First-principles data

At the PET-OMat-S (machine-learned potential) level, tetragonal Ti₄FeNi [P4/mmm] shows a V/N of 14 Å³/atom.